Simulation summary

r²SCAN+DMFT at 600 K with no U on the anions, paramagnetic, from the conductivity under 0.5 eV predicts that Ti3NbN4 (Pm-3m) has a plasma energy of the conductivity under 0.5 eV by DMFT of 7.87 eV.
r²SCAN+DMFT at 600 K with a fixed double counting, paramagnetic, from the conductivity under 0.5 eV predicts that Mn2CoB2 (Cmmm) has a plasma energy of the conductivity under 0.5 eV by DMFT of 4.56 eV.